Simulation summary

Ga₂ScAlO₆ [P1] was studied in WC (remark: doubtful: it includes the strain energy of another functional's geometry), where its formation enthalpy equals -2.69 eV atom⁻¹.